Calculated properties

BiZnO2F (P4mm) by DFT-r2SCAN → number of 6s electrons per bismuth atom in filled states 1.7, occupied Bi 6s band center relative to the valence band maximum -8.94 eV, number of 6p electrons per bismuth atom in filled states 1.4, occupied Bi 6p band center relative to the valence band maximum -3.95 eV, number of 3d electrons per zinc atom in filled states 9.9, occupied Zn 3d band center relative to the valence band maximum -4.83 eV
Cs3Mg2CdCl9 (P-3m1) by r2SCAN+rVV10 → number of 5p electrons per cesium atom in filled states 6.0, occupied Cs 5p band center relative to the valence band maximum -5.64 eV, number of 4d electrons per cadmium atom in filled states 10, occupied Cd 4d band center relative to the valence band maximum -6.65 eV, number of 3p electrons per chlorine atom in filled states 5.8, occupied Cl 3p band center relative to the valence band maximum -1.20 eV
Rb2Pb2BiSb (P3m1) by r2SCAN+rVV10 → number of 4p electrons per rubidium atom in filled states 6.0, occupied Rb 4p band center relative to the valence band maximum -12.42 eV, number of 6s electrons per lead atom in filled states 1.8, occupied Pb 6s band center relative to the valence band maximum -8.34 eV, number of 6p electrons per lead atom in filled states 2.5, occupied Pb 6p band center relative to the valence band maximum -2.17 eV
Rh7Bi4S4 (C2/m) by DFT-r2SCAN → number of 4d electrons per rhodium atom in filled states 8.3, occupied Rh 4d band centre relative to EF -2.63 eV, number of 6s electrons per bismuth atom in filled states 1.8, occupied Bi 6s band centre relative to EF -11.45 eV, number of 6p electrons per bismuth atom in filled states 2.9, occupied Bi 6p band centre relative to EF -3.57 eV
Bi5Rh2O12 (C2/m) by DFT-r2SCAN → number of 6s electrons per bismuth atom in filled states 1.8, occupied Bi 6s band centre relative to EF -8.97 eV, number of 6p electrons per bismuth atom in filled states 1.2, occupied Bi 6p band centre relative to EF -4.63 eV, number of 4d electrons per rhodium atom in filled states 7.0, occupied Rh 4d band centre relative to EF -3.24 eV
Ca2Ru2Al (Immm) by DFT-r2SCAN → number of 4d electrons per ruthenium atom in filled states 7.7, occupied Ru 4d band centre relative to EF -2.08 eV, number of 3p electrons per aluminum atom in filled states 2.4, occupied Al 3p band centre relative to EF -2.47 eV
K2CeCl8 (C2/m) by r2SCAN+rVV10 → number of 3p electrons per potassium atom in filled states 6.0, occupied K 3p band center relative to the valence band maximum -11.41 eV, number of 5d electrons per cerium atom in filled states 2.0, number of 4f electrons per cerium atom in filled states 1.0, occupied Ce 4f band center relative to the valence band maximum -0.96 eV, number of 3p electrons per chlorine atom in filled states 5.3
Sr2Ti2O5 (Cmmm) by r2SCAN+U → number of 3d electrons per titanium atom in filled states 2.2, occupied Ti 3d band centre relative to EF -4.59 eV, number of 2p electrons per oxygen atom in filled states 5.1, occupied O 2p band centre relative to EF -5.32 eV
Ag2HgSnBr6 (R3) by r2SCAN+rVV10 → number of 4d electrons per silver atom in filled states 9.9, occupied Ag 4d band center relative to the valence band maximum -2.49 eV, number of 5d electrons per mercury atom in filled states 10, occupied Hg 5d band center relative to the valence band maximum -6.52 eV, number of 5s electrons per tin atom in filled states 1.9, occupied Sn 5s band center relative to the valence band maximum -5.26 eV
Sc3RhPdPtGa3 (P-6) by DFT-r2SCAN → number of 5d electrons per platinum atom in filled states 8.9, occupied Pt 5d band centre relative to EF -3.89 eV, number of 4s electrons per gallium atom in filled states 1.2, occupied Ga 4s band centre relative to EF -6.69 eV, number of 4p electrons per gallium atom in filled states 2.4, occupied Ga 4p band centre relative to EF -2.79 eV
TbPt4In (F-43m) by DFT-r2SCAN → number of 5d electrons per terbium atom in filled states 2.2, occupied Tb 5d band centre relative to EF -3.52 eV, number of 5d electrons per platinum atom in filled states 8.9, occupied Pt 5d band centre relative to EF -3.54 eV, number of 5s electrons per indium atom in filled states 1.3, occupied In 5s band centre relative to EF -5.62 eV
Sr3GaSb (C2/m) by r2SCAN+rVV10 → number of 4s electrons per gallium atom in filled states 1.5, occupied Ga 4s band centre relative to EF -5.72 eV, number of 4p electrons per gallium atom in filled states 2.9, occupied Ga 4p band centre relative to EF -1.31 eV, number of 5s electrons per antimony atom in filled states 1.8, occupied Sb 5s band centre relative to EF -8.74 eV
La4ScSb5 (I4/mmm) by r2SCAN+rVV10 → number of 5d electrons per lanthanum atom in filled states 2.0, number of 4f electrons per lanthanum atom in filled states 0.2, occupied La 4f band centre relative to EF -1.25 eV, number of 3d electrons per scandium atom in filled states 1.6, occupied Sc 3d band centre relative to EF -1.55 eV, number of 5s electrons per antimony atom in filled states 1.5
Ba4Pd3Ga (Pmm2) by DFT-r2SCAN → number of 4p electrons per gallium atom in filled states 2.8, occupied Ga 4p band centre relative to EF -1.53 eV
UPu5P6 (C2/m) by DFT-r2SCAN → number of 6d electrons per uranium atom in filled states 2.5, number of 5f electrons per uranium atom in filled states 2.9, occupied U 5f band centre relative to EF -0.59 eV, number of 6d electrons per plutonium atom in filled states 2.3, number of 5f electrons per plutonium atom in filled states 5.2, occupied Pu 5f band centre relative to EF -1.11 eV
Li2BiPuO6 (R-3) by r2SCAN+U → number of 6s electrons per bismuth atom in filled states 1.8, occupied Bi 6s band center relative to the valence band maximum -8.03 eV, number of 6p electrons per bismuth atom in filled states 1.1, occupied Bi 6p band center relative to the valence band maximum -4.05 eV, number of 6d electrons per plutonium atom in filled states 1.7, occupied Pu 6d band center relative to the valence band maximum -3.84 eV
Ag3Au2Br8 (P-1) by r2SCAN+rVV10 → number of 4d electrons per silver atom in filled states 9.9, occupied Ag 4d band centre relative to EF -2.87 eV, number of 5d electrons per gold atom in filled states 9.4, occupied Au 5d band centre relative to EF -4.33 eV, number of 4p electrons per bromine atom in filled states 5.4, occupied Br 4p band centre relative to EF -3.16 eV
Sc4Si2N (I4/mmm) by DFT-r2SCAN → number of 3d electrons per scandium atom in filled states 1.7, occupied Sc 3d band centre relative to EF -2.67 eV, number of 3p electrons per silicon atom in filled states 3.5, occupied Si 3p band centre relative to EF -2.42 eV, number of 2p electrons per nitrogen atom in filled states 4.2, occupied N 2p band centre relative to EF -4.64 eV
BaNb3O7N (Cm) by DFT-r2SCAN → number of 5p electrons per barium atom in filled states 5.9, occupied Ba 5p band center relative to the valence band maximum -11.54 eV, number of 4d electrons per niobium atom in filled states 2.6, occupied Nb 4d band center relative to the valence band maximum -4.22 eV, number of 2p electrons per oxygen atom in filled states 4.9, occupied O 2p band center relative to the valence band maximum -3.30 eV
TiFeGa5 (P4/mmm) by DFT-r2SCAN → number of 4p electrons per gallium atom in filled states 2.1, occupied Ga 4p band centre relative to EF -4.39 eV
LaRh3Si2 (P6/mmm) by DFT-r2SCAN → number of 5d electrons per lanthanum atom in filled states 2.1, occupied La 5d band centre relative to EF -3.03 eV, number of 4f electrons per lanthanum atom in filled states 0.2, occupied La 4f band centre relative to EF -2.24 eV, number of 4d electrons per rhodium atom in filled states 8.4, occupied Rh 4d band centre relative to EF -3.12 eV
LaCo2Al5 (Immm) by DFT-r2SCAN → number of 5d electrons per lanthanum atom in filled states 2.2, occupied La 5d band centre relative to EF -2.22 eV, number of 4f electrons per lanthanum atom in filled states 0.2, occupied La 4f band centre relative to EF -1.34 eV, number of 3d electrons per cobalt atom in filled states 8.1, occupied Co 3d band centre relative to EF -1.55 eV
Ni2IrInB (P4/mmm) by DFT-r2SCAN → number of 5p electrons per indium atom in filled states 2.2, occupied In 5p band centre relative to EF -4.21 eV, number of 2p electrons per boron atom in filled states 2.7, occupied B 2p band centre relative to EF -5.23 eV
EuGdAl3O7 (P21) by DFT-r2SCAN → number of 4f electrons per gadolinium atom in filled states 7.1, occupied Gd 4f band center relative to the valence band maximum -6.58 eV, number of 3p electrons per aluminum atom in filled states 0.7, occupied Al 3p band center relative to the valence band maximum -7.48 eV, number of 2p electrons per oxygen atom in filled states 5.1, occupied O 2p band center relative to the valence band maximum -6.45 eV
Sc6Ni7Zn16 (Fm-3m) by DFT-r2SCAN → number of 3d electrons per scandium atom in filled states 2.1, occupied Sc 3d band centre relative to EF -1.75 eV, number of 3d electrons per nickel atom in filled states 9.0, occupied Ni 3d band centre relative to EF -1.78 eV, number of 3d electrons per zinc atom in filled states 10, occupied Zn 3d band centre relative to EF -7.42 eV
Bi5O7F (C2/m) by r2SCAN+rVV10 → number of 2p electrons per fluorine atom in filled states 5.7, occupied F 2p band center relative to the valence band maximum -2.37 eV
PbCo3(P2O7)2 (P21/c) by r2SCAN+U → number of 3p electrons per phosphorus atom in filled states 1.1, occupied P 3p band center relative to the valence band maximum -6.11 eV, number of 2p electrons per oxygen atom in filled states 5.1, occupied O 2p band center relative to the valence band maximum -3.76 eV
Ba2NiRuGa6 (R-3m) by DFT-r2SCAN → number of 4s electrons per gallium atom in filled states 1.3, occupied Ga 4s band centre relative to EF -6.39 eV, number of 4p electrons per gallium atom in filled states 2.2, occupied Ga 4p band centre relative to EF -3.03 eV
Bi4As3Te (Pm) by r2SCAN+rVV10 → number of 4p electrons per arsenic atom in filled states 3.6, occupied As 4p band centre relative to EF -3.21 eV, number of 5s electrons per tellurium atom in filled states 1.9, occupied Te 5s band centre relative to EF -11.81 eV, number of 5p electrons per tellurium atom in filled states 4.3, occupied Te 5p band centre relative to EF -3.44 eV
KTbP2O7·2H2O (P21/c) by DFT-r2SCAN → number of 3p electrons per potassium atom in filled states 6.0, occupied K 3p band center relative to the valence band maximum -10.97 eV, number of 5d electrons per terbium atom in filled states 1.2, occupied Tb 5d band center relative to the valence band maximum -3.44 eV, number of 1s electrons per hydrogen atom in filled states 0.4, occupied H 1s band center relative to the valence band maximum -6.70 eV
AgPuSnCl6 (P-31c) by r2SCAN+U → number of 4d electrons per silver atom in filled states 9.9, occupied Ag 4d band center relative to the valence band maximum -2.08 eV, number of 6d electrons per plutonium atom in filled states 1.8, number of 5f electrons per plutonium atom in filled states 5.2, occupied Pu 5f band center relative to the valence band maximum -0.71 eV, number of 5s electrons per tin atom in filled states 1.9
fcc hafnium by DFT-r2SCAN → number of 5d electrons per hafnium atom in filled states 3.0, occupied Hf 5d band centre relative to EF -1.54 eV